{"compound": "ordered WSi0.5Ge1.5", "space_group": "Amm2, #38", "method": "r2SCAN-L", "N(E) within ~0.4 eV of EF [states/eV per atom]": 0.225}
{"compound": "Cu4SnGeS2Te4", "space_group": "Pmn21, #31", "system": "superlattice period 2 + 2", "method": "HSE06", "calculated Eg [eV]": 0.00}
{"compound": "Sr2La2LiCuS2Te4", "space_group": "Amm2, #38", "system": "superlattice period 1 + 1", "method": "r2SCAN", "average distance from Cu to its 4 nearest neighbors [Å]": 2.593}
{"compound": "CdPbAs2", "space_group": "I-42d, #122", "method": "HSE06", "remark": "doubtful: it includes the strain energy of another functional's geometry", "ΔEf [eV/atom]": -0.05}